DFT results

compound	symmetry	case	functional	result
C2Ge3Si7	P3m1	neutral germanium vacancy (VGe) (next to 4 Si), 48-atom cell	GFN1-xTB (tight binding)	DOS near E_F (about ±0.4 eV) 0.209 states/eV per atom
TiVGe	I4/mmm	(001) surface, 13.8 Å film	LDA	workfunction 3.79 eV
Ba2CaS3SeSr	Pm	-	r2SCAN	calculated band-gap energy 2.49 eV
CaPbSnSrTe4	P2/m	-	HSE06	cell length a 7.961 Å; b 4.592 Å; c-axis lattice parameter 8.004 Å; calculated density 5.796 g cm⁻³; average nearest-neighbor distance 3.227 Å; average distance between Sn and its 6 nearest neighbours 3.201 Å